Calculated properties

Pt₄AgAu₄ [No. 139] | DFT (r2SCAN) | permittivity at 633 nm (ε1) -11 | permittivity at 633 nm (ε2) 19
Pd2RhSe4 [P-1] | DFT (r2SCAN) | permittivity at 633 nm (ε1) -0.19 | permittivity at 633 nm (ε2) 21
Mn₂RhPt [No. 139] | DFT (r2SCAN) | permittivity at 633 nm (ε1) 16 | permittivity at 633 nm (ε2) 40
Nb₂CSb₂ [No. 166] | r2SCAN+rVV10 | permittivity at 633 nm (ε1) 5.3 | permittivity at 633 nm (ε2) 23
Ba₆Bi₂ON [No. 225] | r2SCAN+rVV10 | permittivity at 633 nm (ε1) 10 | permittivity at 633 nm (ε2) 2.6
SrAg3In [Imma] | DFT (r2SCAN) | permittivity at 633 nm (ε1) -15 | permittivity at 633 nm (ε2) 9.2
Cu₃Ag [No. 51] | DFT (r2SCAN) | permittivity at 633 nm (ε1) -11 | permittivity at 633 nm (ε2) 6.2
La₃Pt₄Sn₄ [No. 71] | DFT (r2SCAN) | permittivity at 633 nm (ε1) 0.80 | permittivity at 633 nm (ε2) 19
Mg₂AgIn [No. 123] | DFT (r2SCAN) | permittivity at 633 nm (ε1) -26 | permittivity at 633 nm (ε2) 18
Sc₆IrSn₂ [No. 189] | DFT (r2SCAN) | permittivity at 633 nm (ε1) 3.6 | permittivity at 633 nm (ε2) 11
D019 Zr₃Al | DFT (r2SCAN) | permittivity at 633 nm (ε1) 2.1 | permittivity at 633 nm (ε2) 24
La₄AsTe₂Se [No. 10] | r2SCAN+rVV10 | permittivity at 633 nm (ε1) 3.0 | permittivity at 633 nm (ε2) 2.2